DFT results

1. W4S7Se (#8), neutral W vacancy defect (site 4 of 4), 24 atoms/cell: PBE+D3(BJ) mean outward displacement of first-shell atoms from the defect site -0.004 Å, largest displacement of a host atom 0.435 Å
2. Si4Ge3C (#215), neutral C vacancy defect, 32 atoms/cell: GGA-PBE mean outward displacement of first-shell atoms from the defect site -0.246 Å, largest displacement of a host atom 1.766 Å
3. rutile MgF2, neutral Mg vacancy defect, 24 atoms/cell: r²SCAN mean outward displacement of first-shell atoms from the defect site 0.166 Å
4. TaW3Si8 (Fmmm), neutral W vacancy (site 1 of 2), 24-atom cell: GGA-PBE mean outward displacement of first-shell atoms from the defect site -0.031 Å, largest displacement of a host atom 0.045 Å
5. Ga3Al2As4Sb (#44), neutral Ga vacancy defect (site 1 of 3), 30 atoms/cell: GGA-PBE mean outward displacement of first-shell atoms from the defect site -0.158 Å, largest displacement of a host atom 0.182 Å
6. Mg2Zn5O7 (R3m), neutral Zn vacancy (site 3 of 5), 42-atom cell: GGA-PBE mean outward displacement of first-shell atoms from the defect site 0.238 Å, largest displacement of a host atom 0.256 Å
7. Ga3PAsSb (P3m1), neutral P-on-As antisite, 24-atom cell: GGA-PBEsol mean outward displacement of first-shell atoms from the defect site -0.062 Å, largest displacement of a host atom 0.066 Å
8. tetragonal CuMnAs (P4/nmm), neutral As vacancy, 24-atom cell: GGA-PBE mean outward displacement of first-shell atoms from the defect site -0.106 Å, largest displacement of a host atom 0.294 Å
9. In2GaAl3As6 (#12), neutral In vacancy defect, 36 atoms/cell: r²SCAN mean outward displacement of first-shell atoms from the defect site -0.123 Å, largest displacement of a host atom 0.638 Å
10. MgTaNbO6 (P42nm), neutral Ta-on-Nb antisite, 36-atom cell: r²SCAN mean outward displacement of first-shell atoms from the defect site 0.001 Å, largest displacement of a host atom 0.004 Å
11. Pt5CdAs (#123), neutral Cd on the As site, 28 atoms/cell: GGA-PBE mean outward displacement of first-shell atoms from the defect site 0.112 Å, largest displacement of a host atom 0.117 Å
12. SiGe (#15), neutral Ge on the Si site, 64 atoms/cell: GGA-PBEsol mean outward displacement of first-shell atoms from the defect site 0.038 Å, largest displacement of a host atom 0.039 Å
13. Li3BS3 (#62), neutral Li vacancy defect (site 2 of 2), 28 atoms/cell: GGA-PBEsol mean outward displacement of first-shell atoms from the defect site 0.022 Å, largest displacement of a host atom 0.116 Å
14. Ta8C5 (#166), neutral C vacancy defect (site 3 of 3), 26 atoms/cell: r²SCAN mean outward displacement of first-shell atoms from the defect site 0.001 Å, largest displacement of a host atom 0.058 Å
15. FePdSi4 (#166), neutral Si vacancy defect (7-fold site), 24 atoms/cell: r²SCAN mean outward displacement of first-shell atoms from the defect site 0.005 Å, largest displacement of a host atom 0.143 Å
16. rhombohedral BiFeO3 (R3c), neutral Fe-on-Bi antisite, 30-atom cell: GGA-PBE mean outward displacement of first-shell atoms from the defect site -0.227 Å, largest displacement of a host atom 0.416 Å
17. TiCo2NiSi5 (#44), neutral Si vacancy defect (next to 3 Co, 1 Ni and 6 Si), 36 atoms/cell: GGA-PBEsol mean outward displacement of first-shell atoms from the defect site -0.015 Å, largest displacement of a host atom 0.166 Å
18. MoSSe (#187), neutral Mo on the Se site, 24 atoms/cell: r2SCAN+rVV10 mean outward displacement of first-shell atoms from the defect site -0.059 Å, largest displacement of a host atom 0.070 Å
19. HfAsI (P3m1), neutral I vacancy, under -1% of biaxial strain in the (0001) plane (on the ordered crystal's own axes), 27-atom cell: PBE+D3(BJ) mean outward displacement of first-shell atoms from the defect site 0.058 Å, largest displacement of a host atom 0.059 Å
20. InGaZnO4 (#160), neutral O vacancy defect (next to 1 Ga and 3 In), 28 atoms/cell: GGA-PBEsol mean outward displacement of first-shell atoms from the defect site -0.006 Å, largest displacement of a host atom 0.126 Å
21. LiCl (#71), neutral Cl vacancy defect, +1.6% biaxial strain in the (110) plane, 32-atom supercell: GGA-PBEsol mean outward displacement of first-shell atoms from the defect site -0.019 Å, largest displacement of a host atom 0.024 Å
22. Cd2SeTe (#1), neutral Se on the Te site (site 1 of 3), 24 atoms/cell: GGA-PBEsol mean outward displacement of first-shell atoms from the defect site -0.124 Å, largest displacement of a host atom 0.151 Å
23. TlGaGe2Te2 (#160), neutral Ga vacancy defect, 24 atoms/cell: PBE+D3(BJ) mean outward displacement of first-shell atoms from the defect site -0.461 Å, largest displacement of a host atom 0.677 Å
24. K2SbNbO6 (Pmm2), neutral O vacancy (site 5 of 5), 40-atom cell: r²SCAN mean outward displacement of first-shell atoms from the defect site 0.000 Å, largest displacement of a host atom 0.041 Å
25. Ti2P (P-62m), neutral Ti-on-P antisite (site 1 of 2), 27-atom cell: GGA-PBE mean outward displacement of first-shell atoms from the defect site 0.083 Å, largest displacement of a host atom 0.316 Å
26. GeSi3O8 (#65), neutral Ge on the Si site (site 1 of 2), 24 atoms/cell: GGA-PBEsol mean outward displacement of first-shell atoms from the defect site 0.065 Å, largest displacement of a host atom 0.081 Å
27. GaAlPAs (#25), neutral Ga on the As site, 32 atoms/cell: r²SCAN mean outward displacement of first-shell atoms from the defect site 0.017 Å, largest displacement of a host atom 0.193 Å
28. CsMnCl3 (#160), neutral Cl vacancy defect (site 1 of 3), 30 atoms/cell: GGA-PBEsol mean outward displacement of first-shell atoms from the defect site 0.276 Å, largest displacement of a host atom 0.333 Å
29. MgZnAl4O8 (#216), neutral Zn on the Al site, 28 atoms/cell: GGA-PBEsol mean outward displacement of first-shell atoms from the defect site 0.107 Å, largest displacement of a host atom 0.125 Å
30. HfZr (#187), neutral Hf on the Zr site, 36 atoms/cell: GGA-PBE mean outward displacement of first-shell atoms from the defect site -0.009 Å, largest displacement of a host atom 0.010 Å
31. Hf3ZrO8 (#38), neutral Zr on the Hf site (site 2 of 2), 24 atoms/cell: GGA-PBE mean outward displacement of first-shell atoms from the defect site 0.018 Å, largest displacement of a host atom 0.019 Å
32. 2H-MoS2 (P63/mmc), neutral S vacancy, under +1% of biaxial strain in the (0001) plane, 24-atom cell: PBE+D3(BJ) mean outward displacement of first-shell atoms from the defect site -0.024 Å, largest displacement of a host atom 0.038 Å